{"compound": "rutile TiO2 with 1 Zn for Ti and 2 interstitial H in 8 formula units", "system": "lowest arrangement found, stress-free, space group Cm, the ideal rutile cell's axes a ≤ b", "method": "r2SCAN+rVV10", "remark": "not checked against measurements", "lattice parameter a [Å]": 4.548, "cell parameter along the b axis [Å]": 4.725, "unit-cell dimension c [Å]": 2.966, "formula unit volume Vfu [Å3]": 31.86, "largest deviation of α, β or γ from 90° [deg]": 1.3}
{"compound": "wurtzite AlN with Lu on 8.33% of the cation sites", "system": "(0001) film at -3% biaxial strain, one quasi-random Al44Lu4N48 cell", "method": "r2SCAN+rVV10", "remark": "this method missed its lab check", "high-frequency dielectric constant perpendicular to the c axis": 4.38, "ε∞,∥": 4.61}
{"compound": "amorphous form of InGaZnO4", "system": "In atom (bonded to 5 O; 3.78 Å from the defect) at an O vacancy holding one H (charge +1; as H on metal; the missing O was bonded to 2 In and 1 Ga; nearest metals Ga at 1.9 Å, In at 2.1 Å, In at 2.7 Å, In at 3.5 Å and In at 3.6 Å)", "method": "LAK on r2SCAN geometries", "remark": "such values missed their lab check, which had only other elements; a learned potential made the glass; the sign means little, as η is near 1", "¹¹⁵In NQCC (C_Q) [MHz]": 84}
{"compound": "F + Os system (two neutral atoms in free space)", "system": "lowest state found, V(r)/(Z_1Z_2e²/4πε_0r)", "method": "scalar-relativistic r2SCAN", "remark": "not checked against measurements", "interatomic screening function at 0.5 Å separation": 0.0508, "interatomic screening function at 0.6 Å separation": 0.0329, "interatomic screening function at 0.7 Å separation": 0.0211}
{"compound": "Si32P4O74 supercell representing PSG with Si/P = 8", "system": "reaction P=O + NH3 → P(NH2)-OH of one molecule with one P=O bond, average of 3 typical bonds", "method": "r2SCAN+rVV10", "remark": "barely checked against measurements; the glass is a bond-switching model; probably about 0.2 eV too low, to judge by coupled cluster on molecules; at some sites it includes the molecule's move from another atom, where it may react more easily", "ΔE‡ relative to the molecule's lowest minimum beside the bond [eV]": 1.84}
{"compound": "reaction Al(C2H5)(EtCp)* → Al(C2H5)* + (EtCp)* on Al/Co-terminated CoAl(110)", "method": "rev-vdW-DF2", "remark": "this method missed its lab check; the program warned about an electronic state; the saddle has no imaginary mode on a rigid slab", "transition-state energy relative to the adsorbed reactant [eV]": 0.52}
{"compound": "bare Ru(0001)", "system": "reaction Ru(EtCp)2 → C14H17Ru* + H* (by C-H scission; Ru(EtCp)2 = bis(ethylcyclopentadienyl)ruthenium) at a full inhibitor layer of ethanol (bound by EtOH → C2H5O* + ½ H2; 5.7 per nm²), less one molecule per cell,, 1.57 nm² cell, gas at 10 Pa", "method": "transition-state theory on r2SCAN+rVV10", "remark": "not checked against measurements; an unconfirmed saddle; the inhibitors move aside, over an unknown barrier; with estimated vibrations", "Arrhenius activation energy at 250 °C, relative to the adsorbed state [eV]": 0.48, "lg(A/s⁻¹) for the forward reaction of the adsorbed reactant, T = 250 °C": 12.8, "decadic logarithm of the rate coefficient in s⁻¹ for reaction out of the adsorbed state at 250 °C": 8.2, "log10 of the rate constant of the reverse reaction in s⁻¹ at 250 °C": 9.6, "base-10 logarithm of the reactive sticking coefficient, 250 °C": -4.3}
{"compound": "diamond cubic Si", "space_group": "Fd-3m", "system": "interstitial C atom, charge state +1, 1 unpaired electron, free-carrier scattering neglected", "method": "PBEsol (partly with r2SCAN force constants) + T-matrix and Boltzmann transport", "remark": "the same calculation in r2SCAN missed its lab check on dopants that give free carriers; leaves out scattering by the defect's spin or reorientation; from a small supercell, whose images affect the defect strongly", "lattice contribution to the thermal conductivity at 300 K with 1 × 10¹⁷ defects per cm³ [W m⁻¹ K⁻¹]": 131, "κ_lat(300 K) at a defect concentration of 1×10¹⁸ cm⁻³ [W m⁻¹ K⁻¹]": 127, "lattice heat conductivity for 1 × 10¹⁹ defects per cubic centimeter at 300 K [W m⁻¹ K⁻¹]": 105, "300 K lattice thermal conductivity at a defect density of 1E20 cm-3 [W m⁻¹ K⁻¹]": 59.2}
{"compound": "Ge(100)-2×1 covered by OH and H (one each per dimer), same-side OH arrangement along the dimer row", "system": "reaction O-H* + GaMe3 → O-GaMe2* + CH4 (first ligand exchange), surface supercell of 1.28 nm²", "method": "ωB97M-V//r2SCAN+rVV10 with a CCSD(T) cluster correction", "remark": "not checked against measurements", "adsorption energy before reaction (negative if bound) [eV]": -1.10, "reaction energy after desorption of the gaseous product, relative to the separated reactants [eV]": -1.35, "reaction energy to the adsorbed product state, referenced to the separated reactants, before desorption [eV]": -1.55, "energy needed to release the adsorbed product into the gas phase [eV]": 0.20}
{"compound": "the aqueous cleavage of the Si-O bond of SiH2(OH)-OSiH3 (a cluster model of hydrogen silsesquioxane) by H3PO4", "system": "3 further explicit waters, etchant at 1 mol/L, an alternative to the lowest path found, associative path", "method": "r2SCAN-D4/SMD//B3LYP-D4", "remark": "this method missed its lab check", "Gibbs free energy of activation ΔG‡ at 25 °C for the greatest climb from the reactants or any previously reached minimum [kJ/mol]": 61.5}
{"compound": "aqueous [Ce(C6H4O2)(OH)(H2O)4]", "system": "pentagonal bipyramidal, doublet, ligand bound by 2 phenolic O; ligand, in any protonation state: catecholate", "method": "ωB97M-V/SMD//B3LYP-D4 with 12 explicit outer waters", "combined IAO charge of all outer-sphere H2O molecules [e]": -0.19}
{"compound": "B2 TiFe", "system": "structure optimized with r2SCAN", "method": "PBEsol + Boltzmann transport with a constant mean free path", "remark": "the same calculation in r2SCAN missed its lab check", "effective carrier density derived from the magnitude of the averaged Hall coefficient at 295 K [×10²² cm⁻³]": 2.24, "295 K Hall mobility per nm of MFP [cm²/Vs]": 1.37}
{"compound": "amorphous In-Ga-Zn oxide (In:Ga:Zn = 1:3:6)", "system": "Zn atom (bonded to 4 O; to 5 O without the defect; 2.50 Å from the defect) at an O vacancy (charge +2; the missing O was bonded to 1 Ga and 3 Zn; nearest metals Zn at 2.0 Å, Zn at 2.5 Å, Zn at 2.7 Å, Ga at 2.8 Å and Ga at 3.1 Å)", "method": "HSE06 on r2SCAN geometries", "remark": "such values missed their lab check; a learned potential made the glass; includes a lasting rearrangement of the glass", "⁶⁷Zn quadrupolar coupling constant C_Q [MHz]": 36.6}
{"compound": "AlN (wurtzite), B content 4.17% of cation sites", "system": "(0001) epitaxial film, -1% biaxial strain, alloy modeled by one Al46B2N48 SQS", "method": "r2SCAN+rVV10", "remark": "this method missed its lab check", "high-frequency dielectric constant perpendicular to the c axis": 4.20, "ε∞,∥": 4.42}
{"compound": "the (30-32)[1-210] symmetric tilt grain boundary in hcp Os", "method": "DFT-PBEsol", "remark": "the same calculation in r2SCAN missed its lab check", "grain boundary energy [J/m^2]": 2.168}
{"compound": "PbTe", "space_group": "Fm-3m", "system": "slip by 1/6[-1-12] on (111)", "method": "DFT-r2SCAN", "modulus of the Burgers vector for this slip [Å]": 2.668}
{"compound": "the aqueous equilibrium [Ta(O2)(OH)4(H2O)]⁻ ⇌ [Ta(O2)(OH)5]²⁻ + H⁺", "system": "ligand, in any protonation state: peroxide", "method": "ωB97M-V/SMD//B3LYP-D4 with 12 explicit outer waters plus a DLPNO-CCSD(T) correction found without them", "remark": "the same calculation in ωB97M-V/SMD missed its lab check; the method's mean absolute error on like measurements is 1.9 log units", "dissociation constant (pKa, 25 °C)": 6.6}
{"compound": "C", "space_group": "Fd-3m", "system": "perfect 0° (screw) dislocation, Burgers vector b = 1/2⟨110⟩, ξ = ⟨110⟩, lowest-energy core configuration among those tried, dipole supercell, d_core–core = 10 Å", "method": "DFT-r2SCAN", "remark": "not checked against measurements; a split core, whose energy depends on the cell; the lowest structure's cores lie off even spacing, which raises its energy a little", "dislocation core energy with the core cutoff radius set to b [eV/Å]": 1.415, "dislocation line energy (core + elastic) [eV/Å]": 3.086}
{"compound": "amorphous form of Ga2O3", "system": "Ga atom (bonded to 6 O; to 5 O without the defect; 3.89 Å from the defect) at an O vacancy holding one H (charge -1; as H on metal; the missing O was bonded to 3 Ga; nearest metals Ga at 1.7 Å, Ga at 1.9 Å, Ga at 2.3 Å, Ga at 3.4 Å and Ga at 3.6 Å)", "method": "DFT-r2SCAN", "remark": "not checked against measurements; a learned potential made the glass; metals trap two of the electrons, and in HSE06 such forms are almost never as stable as charge +1; without the cell's charged background, about 0.2 eV higher per unit of positive charge; with the core hole its sign may differ", "initial-state chemical shift of the Ga 1s binding energy from its mean in the defect-free film [eV]": -0.41, "ΔEB(Ga 1s, initial state) with respect to the same site in the defect-free cell [eV]": -0.29}
{"compound": "amorphous oxide with a metal composition of In:Ga:Zn = 3:1:1", "system": "O atom (neighbours Zn at 1.96 Å (which has 4 O), Zn at 2.06 Å (5 O), In at 2.08 Å (5 O), Zn at 2.14 Å (4 O)), no defects, quench #4, broadening = 1 eV, energy calibrated to expt. ZnO peak", "method": "LAK with a full core hole on r2SCAN geometries", "remark": "not checked against measurements; a learned potential made the glass", "X-ray absorption cross-section σ at O K-edge peak 1 of 4 [Mb]": 0.82, "oxygen K-edge photoabsorption cross section at peak 2 of 4 [Mb]": 0.73, "σ_abs at the 3rd of 4 O K-edge peaks [Mb]": 0.52, "maximum cross-section of the 4th of 4 peaks in the O K-edge absorption spectrum [Mb]": 0.41}
{"compound": "zinc-blende InP", "space_group": "F-43m", "system": "interstitial H next to interstitial H, in its lowest form at each charge", "method": "DFT-HSE06", "relaxation volume in charge state 0 [Å3]": 5.5, "minimum dE_f/dε over defect orientations for biaxial tensile strain in the (001) plane, charge state 0 [meV/%]": -34, "maximum dE_f/dε over defect orientations for biaxial tensile strain in the (001) plane, charge state 0 [meV/%]": -16, "lowest slope of formation energy vs. tensile strain among defect orientations, uniaxial stress along [110], charge 0 [meV/%]": -17, "strain derivative of the defect formation energy for uniaxial stress along [110] (tensile strain positive), charge state 0, maximum over defect orientations [meV/%]": -8}
{"compound": "gallium zinc oxide (amorphous, 5 Ga per 1 Zn)", "system": "Ga atom (neighbours O at 1.81, 1.84, 1.85 and 1.91 Å; H at 2.04 Å; nearest metal Zn at 3.04 Å; 2.04 Å from the defect) at interstitial H (charge 0; as H on metal; nearest metals Ga at 2.0 Å, Ga at 2.1 Å, Ga at 2.3 Å, Ga at 2.5 Å and Ga at 3.0 Å)", "method": "LAK on r2SCAN geometries", "remark": "a learned potential made the glass; this form is never the stable one in HSE06", "s-orbital spin population in the atom's PAW sphere [electrons]": -0.007, "α minus β p-electron population in the atom's PAW sphere [electrons]": -0.007, "nd↑ − nd↓ in the atom's PAW sphere [electrons]": 0.010}
{"compound": "additional ruthenium atom in the amorphous GeSe2 matrix", "system": "defect charge +3, EF at mid-gap, mean over cells (lowest-energy site in each)", "method": "PBEsol on r2SCAN geometries", "remark": "not checked against measurements; a learned potential made the glass; the guest binds to a flaw of the glass in some cells; charge or spin leaves the guest in some cells", "dissolution energy relative to bulk Ru [eV]": 1.82, "solution energy relative to a free Ru atom [eV]": -5.95}
{"compound": "Si-N bond breaking by acid hydrolysis (H3O⁺ in water, Si3N4 cluster model Si(NH2)3-NHSiH3)", "system": "extra explicit waters: 3, etchant: 1 M, mechanism: associative", "method": "ωB97M-V/C-PCM//B3LYP-D4", "remark": "this method missed its lab check; the change with temperature is unreliable; probably overstates the barrier, as another protonated group would leave first; another path, with a much lower barrier, may be taken instead; ωB97M-V's Si-N barriers are far below those from measured etch rates", "lg(k/s⁻¹) per bond from Eyring theory at 80 °C and c(etchant) = 1 mol/L": 3.4, "lg(k/s⁻¹) per bond from Eyring theory at 160 °C and c(etchant) = 1 mol/L": 5.0}
{"compound": "α-cristobalite SiO2(101) with 4.9 NH2 per nm²", "system": "reaction N-H* + HfCl4 → N-HfCl3* + HCl (first ligand exchange), 1.63 nm² cell", "method": "transition-state theory on RPBE//r2SCAN+rVV10", "remark": "r2SCAN+rVV10 missed its lab check on barriers; the products lie above the transition state; the surface is metastable, as it has a lower form", "base-10 logarithm of the per-site rate (s⁻¹, per free site) of barrier crossing from the gas at 1 Torr and 300 °C": -9.4, "base-10 logarithm of the per-site rate (s⁻¹, per free site) of barrier crossing from the gas at 1 Torr and 400 °C": -8.0}
{"compound": "splitting of chemisorbed AlHI into adsorbed AlH and an iodine adatom on Al-terminated θ-CuAl2(001)", "method": "rev-vdW-DF2", "Al-I bond length in the transition state (breaking bond) [Å]": 3.70, "magnitude of the imaginary frequency at the transition state in the rigid-slab approximation [cm^-1]": 9, "net adsorbate charge at the transition state from Bader analysis [e]": -0.86, "zero-point energy correction to the forward activation energy [eV]": -0.02}
{"compound": "V_O near the interface of m-HfO2 (001) over amorphous SiO2", "system": "2.2 Å into the amorphous SiO2 from interface 1, total charge +1, reaction: among the atoms of Si-H-Si, a step that breaks Hf-O, Hf-O, Si-O, Si-O and Si-H and forms Si-Si and O-H", "method": "HISS", "remark": "one path at one site in one model; may include a change elsewhere in the stack; the products have a lower arrangement; not checked against measurements", "energy difference between final and initial states, E_f − Ei [eV]": 2.44}
{"compound": "amorphous HfO2 film surface with an areal OH density of 6.7/nm²", "system": "reaction O-H* + HfCp2Cl2 → O-Hf(C5H5)Cl2* + CpH (HfCp2Cl2 = dichlorobis(cyclopentadienyl)hafnium) at a full inhibitor layer of bis(dimethylamino)dimethylsilane (bound by SiMe2(NMe2)2 + H* → SiC4H12N* + C2H7N; 1.7 per nm²), less one molecule per cell,, supercell area of 1.19 nm²", "method": "r2SCAN+rVV10", "remark": "not checked against measurements; one patch of a glass that a learned potential made", "E(adsorbed products) − E(separated reactants) [eV]": -1.25, "overall energy change of reaction from isolated reactants to isolated products [eV]": -0.58}
{"compound": "gas-phase dissociative ionization e⁻ + GeMe3(NHtBu) → GeMe2(NHtBu)⁺ + CH3 + 2 e⁻", "method": "B2GP-PLYP-D3(BJ)//ωB97X-D3(BJ)", "remark": "not checked against measurements", "thermochemical threshold Eth(0 K) [eV]": 8.86}
{"compound": "the reaction Ta(NH2)Cp(CO)* → TaCp(NH)(CO)* + H* on N-terminated ε-TaN(10-11)", "method": "harmonic transition-state theory on optB88-vdW//rev-vdW-DF2", "remark": "the same calculation in rev-vdW-DF2 missed its lab check on barriers", "log10 of the forward rate constant in s⁻¹ at 200 °C": 3.6, "log10 of the forward rate constant in s⁻¹ at 300 °C": 5.3, "log10 of the forward rate constant in s⁻¹ at 400 °C": 6.5, "log10 of the reverse rate constant in s⁻¹ at 300 °C, per site at unit coverages": -2.2}
{"compound": "wurtzite GaN", "space_group": "P63mc", "system": "pair made of a Fe-on-Ga substitution and a Si-on-Ga substitution, charge +1, C1 symmetry, local vibrational mode: the 2nd highest of 7", "method": "DFT-r2SCAN", "remark": "may lie within the host's longitudinal optical band", "KE(N)/KE(mode) for N at 1.78 Å from defect Si (higher ratio of 2 such atoms)": 0.35, "fraction of the mode's kinetic energy localized on the defect's Si atom": 0.25, "kinetic energy distribution (KED) fraction for the more weakly contributing of 2 N atoms located 1.78 Å from the defect Si": 0.18, "angle between the c axis and the displacement of the defect Si atom [deg]": 85}
{"compound": "B2 NiAl", "system": "Co-on-Al substitution", "method": "RPBE", "remark": "not checked against measurements", "triply degenerate eigenvalue of the elastic dipole tensor (> 0 for dilatation of the crystal) [eV]": -2.2}